Calculated properties

hafnon (HfSiO4), phosphorus-aluminum pair (P_Si–Al_Si), charge +1, spin 1/2, about Cs symmetry, nucleus: P with 4 O at 1.54 Å, part of the defect, 5.23 Å from the atom with the most spin | r2SCAN on HSE06 geometries (remark: the isotropic part lacks core polarization) | isotropic ³¹P hyperfine coupling a -0.35 MHz | axial ³¹P hyperfine coupling b (A∥ = a + 2b) 0.19 MHz
the aqueous cleavage of the Si-Si bond of SiH(OH)2-SiH3 (a cluster model of silicon) by HF with H3O⁺, 3 further explicit waters, etchant at 1 mol/L, its parts already together, associative path | DLPNO-CCSD(T)/CBS//B3LYP-D4 plus ωB97M-V/SMD solvation (remark: this method missed its lab check) | Gibbs energy barrier at 25 °C (largest rise from the reactants or any minimum reached first) 106.3 kJ/mol | log10 of the Eyring rate per bond in s⁻¹ (25 °C, 1 mol/L of preassociated etchant) -5.8
cubic MgO (Fm-3m, #225), recoil event initiated on the oxygen sublattice, bonded to 6 Mg, 184-atom cell at 0 K, kicked along [0.63 1 -0.58], 40° from pointing at a bonded neighbour, on a line that passes 0.9 Å from the Mg atom 3.5 Å ahead, one trajectory after a recoil of 81 eV | r2SCAN molecular dynamics | kinetic energy of the struck atom (at 312.9 fs) 0.03 eV
HfO2 + 6.25 at.% Sc + 6.25 at.% V (cation basis), orthorhombic Pbca, antipolar, stress-free, one quasi-random Hf28Sc2V2O64 cell | r²SCAN (remark: not checked against measurements) | shortest edge of the pseudocubic cell 4.978 Å | middle edge of the pseudocubic cell 5.045 Å | longest edge of the pseudocubic cell 5.204 Å